According to r²SCAN, La on Hf's site next to a vacancy of O in HfSiO4 (I41/amd) (charge +1) (remark: such values missed their lab check, which had only other elements; the frozen core may make Hf's shifts 10 to 20% too large) has an initial-state Hf 4f binding-energy shift from the perfect crystal (one atom 3.0 Å from the defect's centre) of 0.47 eV.